formula, space group, functional, ΔHf [eV atom⁻¹]
ordered PbSi₀.₅Ge₁.₅, P3m1, DFT-PBE, 0.26
GeSn3Si2N8, C2, SevenNet-l3i5 (machine-learned potential), -0.18
AuPb₂Sn₂, Ccc2, PET-OMAD-S (machine-learned potential), -0.06
TlAlPAs, P3m1, DFT-PBEsol, -0.11